Compound	Case	Method	Remark	k_B T² d ln k/dT for the reaction from the adsorbed state at 250 °C [eV]	log10 of the prefactor of the reaction from the adsorbed state in s⁻¹ at 250 °C	log10(k/s⁻¹) from the adsorbed state at 250 °C	log10 of the reverse rate constant in s⁻¹ at 250 °C	log10 of the probability of reaction per gas-surface collision at 250 °C
amorphous SiO2 film surface with an areal OH density of 4.1/nm²	reaction OH* + ethanedithiol → C2H5S2* + H2O (ethanedithiol = 1,2-ethanedithiol), 1.45 nm² slab cell, gas phase at 10 Pa	transition-state theory on r2SCAN+rVV10	this method missed its lab check on sticking probabilities; one patch of a glass that a learned potential made; the slab has a lower form	1.58	10.3	-4.9	2.5	-13.9